DFT results

[GGA-PBEsol] cubic Al₂Ca (Fd3̄m), calcium atoms randomly occupying aluminum lattice sites, 5.9 defects per 100 lattice sites, i.e. 9% of the Al sublattice: typical distance from Ca to the nearest Ca = 3.40 Å, typical distance from Ca to the nearest Al = 3.25 Å, typical distance from Al to the nearest Al = 2.75 Å